First-principles data

chalcopyrite MgSnP2 was studied in HSE03, where its calculated smallest direct gap equals 1.934 eV.